Computed values

AgZnGaTe3 [Cm], (010) surface, ending in AgZnGaTe3 over AgZnGaTe3, from the bulk band edges
functional: HSE06
E_vac − E_CBM: 4.1 eV